Calculated properties

Crystal, Symmetry, Case, Theory, Remark, Result
HfSi₅C₆, No. 146, -1.5% biaxial strain in the (0001) plane, r²SCAN, -, "energy relative to the unstrained cell 8.211 meV/atom; mean in-plane stress, positive in tension -8.014 GPa"
Zr₂TiS₂Se₄, No. 12, -, optPBE-vdW, -, volume 24 Å³ per atom
MgZr₂Ir₃, No. 123, -, PBEsol, -, formation energy -0.7 eV per atom
InAl₄SbP₄, No. 8, -, r²SCAN+SOC, -, volume 23 Å³ per atom
CaCdCu₄O₆, No. 25, -, PBEsol, -, density of states within about 0.4 eV of the Fermi level 0.287 states/eV per atom; shear modulus (Hill average) 27.80 GPa; Young's modulus (Hill average) 74.58 GPa; highest zone-centre vibration of the computed cell 610.5 cm⁻¹; energy of mixing from CaCu2O3 and CdCu2O3 in the Pmmn structure 1.643 meV/atom; Poisson's ratio (Hill average) 0.342
Ta2W4Ru, R-3m, -, SOGGA, -, density of states within about 0.2 eV of the Fermi level 0.594 states/eV per atom
SrCuGa, No. 194, -, HSE03, -, volume 25 Å³ per atom
BiAs₃S₆, No. 26, -, LDA, -, hole mass (harmonic mean over directions) 0.880 m_e
Al2SSe2, Cc, -1% biaxial strain in the (010) plane, PET-MAD-S 1.6 (machine-learned potential), -, volume 24 Å³ per atom
BaPd2Sn2, C2/m, -, LDA, -, density of states within about 0.2 eV of the Fermi level 0.559 states/eV per atom
La₂Zn₂PSbO₂, No. 99, -, r²SCAN+SOC, -, volume 20 Å³ per atom
SrSbNO2, Ima2, -, mBEEF, -, hole mass (harmonic mean over directions) 1.265 m_e
B7As2Sb5, R3m, -, MACE-MPA-0+D3(BJ) (machine-learned potential), -, formation energy 0.3 eV per atom
LiClF₂, No. 194, -, PBEsol, -, hole mass (harmonic mean over directions) 1.399 m_e
PtCu₂Al, No. 123, on the lattice of NiCu2Al, r²SCAN+rVV10, -, density of states within about 0.2 eV of the Fermi level 0.352 states/eV per atom; mean Fermi velocity 6.903 10⁵ m/s
MgZnO2, P-4m2, at 10 GPa, PET-OMat-S (machine-learned potential), -, volume 11 Å³ per atom
AsTaO₄, No. 88, -, r²SCAN+D3(BJ), doubtful: it includes the strain energy of another functional's geometry, formation energy -2.0 eV per atom
KTlO2, P63/mmc, on the lattice of KInO2, B1WC, -, computed band gap 2.4 eV
Hf2CoN, Cmcm, -2.4% uniaxial strain along [010], r²SCAN+rVV10, -, "density of states within about 0.2 eV of the Fermi level 0.611 states/eV per atom; energy relative to the unstrained cell 6.425 meV/atom; uniaxial stress, positive in tension -6.335 GPa"
Fr₂TlGaCl₆, No. 225, -, PET-MAD-S 1.6+D3(BJ) (machine-learned potential), -, bulk modulus 25 GPa
SnSi13, R3m, -, PBEsol, doubtful, lattice thermal conductivity along the c axis at 300 K 16.59 W/(m K)
InGaB₃As₅, No. 8, -, r²SCAN, -, volume 18 Å³ per atom
CsKPdCl4, Pmmm, -, B3PW91, -, computed band gap 3.5 eV
Sc2Zr2Cu, I4/mmm, -, r²SCAN, doubtful, resistivity from phonons at 300 K (in the basal plane) 100.5 μΩ cm; resistivity from phonons at 300 K (along c) 182.0 μΩ cm; electron-phonon coupling constant λ 1.631; electrons' mean free path at 300 K 1.361 nm
Hf₃TaAs, No. 221, -, HSE06, -, computed band gap 0.0 eV
Sr₂Lu₂AgAuS₆, No. 38, -, HSE06, -, computed band gap 2.7 eV
Hf₅W, No. 123, -, PBEsol, -, volume 20 Å³ per atom
Pd₂GeO₆, No. 12, -, rVV10, -, hole mass (harmonic mean over directions) 2.323 m_e; shear modulus (Hill average) 45.49 GPa; Young's modulus (Hill average) 114.4 GPa; Poisson's ratio (Hill average) 0.258
LaYAuPd, No. 216, -, r²SCAN, -, volume 24 Å³ per atom
Sr₃SeTe₂, No. 164, -, LDA, -, bulk modulus 43 GPa
Zr₂Ti₃VO₂, No. 44, "-3.6% uniaxial strain along [010], other dimensions held", PBEsol+DMFT, -, largest lasting moment of a d shell in the paramagnet 0.338 μB; largest instantaneous moment of a d shell 1.923 μB; mass enhancement of the quasiparticles 1.217
Nb₂TaRh, No. 123, -, PBEsol+DMFT, -, largest lasting moment of a d shell in the paramagnet 0.054 μB; largest instantaneous moment of a d shell 1.737 μB; mass enhancement of the quasiparticles 1.098